First-principles data

antiperovskite CSnY₃
functional: DFT-r2SCAN
electronic DOS at the Fermi energy: 0.44 per eV per atom

Mn₃Ta₂Ti (space group P4/mmm)
functional: DFT-r2SCAN
E_f: -0.12 eV/atom